Calculated properties

r2SCAN predicts that rhombohedral Ni7Y2 (space group R-3m, No. 166) has a formation energy of -0.34 eV per atom.